Simulation summary

Formula & Functional & Remark & Result \\
\hline
amorphous Ge–Sb–P–S (22 at.% Ge, 36 at.% Sb, 11 at.% P and 31 at.% S) & r2SCAN+rVV10 & a learned potential made the glass & density 4.508 g/cm³; Young modulus 32.1 GPa; average coordination number Z 2.95; average bond length 2.531 Å; ΔE$_{form}$ -0.0287 eV atom⁻¹ \\
amorphous Al-Si-O-N (cation ratio Al:Si = 50:50, N/(N+O) = 0.38) & r2SCAN+rVV10 & a learned potential made the glass & density 2.921 g/cm³; Young modulus 167 GPa; mean number of nearest neighbours around a cation 4.09; average bond length 1.754 Å; ΔE$_{form}$ -2.29 eV atom⁻¹ \\
amorphous Zr-La-Hf-O-N (cation ratio Zr:La:Hf = 50:27:23, N/(N+O) = 0.1) & r²SCAN & a learned potential made the glass & zero-frequency dielectric constant 25.3 \\
amorphous As–S (42 at.% As and 58 at.% S) & r2SCAN+D3 & a learned potential made the glass & energy of formation per atom -0.0620 eV atom⁻¹ \\
amorphous titanium zirconium hafnium oxide (Ti$_{0.5}$Zr$_{0.45}$Hf$_{0.05}$O$_2$) & r2SCAN with HSE06's shift & a learned potential made the glass & calculated optical band gap E$_g$ from the Tauc plot 4.22 eV; index of refraction (n) for 633 nm light 2.305 \\
amorphous As–Te–Se (26 at.% As, 33 at.% Te and 41 at.% Se) & r2SCAN with HSE06's shift & a learned potential made the glass & index of refraction (n) for 1550 nm light 3.608 \\
amorphous Ge–Sb–Te–Se (21 at.% Ge, 25 at.% Sb, 25 at.% Te and 29 at.% Se) & r2SCAN with HSE06's shift & a learned potential made the glass & index of refraction (n) for 1550 nm light 4.243 \\
amorphous Si$_{0.462}$C$_{0.327}$N$_{0.212}$:H (48 at.% H, 2.296 g/cc) & r2SCAN+rVV10 & a learned potential made the glass & Young modulus 129 GPa; average bond length 1.799 Å; ΔE$_{form}$ -0.213 eV atom⁻¹; pressure 11 GPa \\
amorphous Al45Si25Y25B5 oxynitride with 15% N & r²SCAN & a learned potential made the glass & zero-frequency dielectric constant 10.1 \\
amorphous Hf62Lu38 oxynitride with 50% N & r2SCAN+rVV10 & a learned potential made the glass & density 9.889 g/cm³; Young modulus 151 GPa; mean number of nearest neighbours around a cation 5.67; average bond length 2.184 Å; ΔE$_{form}$ -2.71 eV atom⁻¹ \\
amorphous SiLaAlO$_x$ (Si:La:Al = 52:35:13) & r²SCAN & a learned potential made the glass & zero-frequency dielectric constant 11.3 \\
amorphous Si74K19Al7 oxide & r2SCAN+rVV10 & a learned potential made the glass & density 2.323 g/cm³; Young modulus 56.8 GPa; mean number of nearest neighbours around a cation 4.60; average bond length 2.020 Å; ΔE$_{form}$ -2.93 eV atom⁻¹ \\
amorphous Ge–Si–Te–Se (40 at.% Ge, 20 at.% Si, 13 at.% Te and 27 at.% Se) & r²SCAN & a learned potential made the glass & zero-frequency dielectric constant 18.7 \\
amorphous ZnSiWO$_x$ (Zn:Si:W = 60:20:20) & r2SCAN with HSE06's shift & a learned potential made the glass & calculated optical band gap E$_g$ from the Tauc plot 4.12 eV; index of refraction (n) for 633 nm light 1.876 \\
amorphous Ti60Nb40 oxide & r2SCAN with HSE06's shift & a learned potential made the glass & calculated optical band gap E$_g$ from the Tauc plot 4.05 eV; index of refraction (n) for 633 nm light 2.344 \\
amorphous Ge7Te54S39 & r2SCAN+rVV10 & a learned potential made the glass & density 4.516 g/cm³; Young modulus 17.4 GPa; average coordination number Z 2.28; average bond length 2.530 Å; ΔE$_{form}$ 0.0495 eV atom⁻¹ \\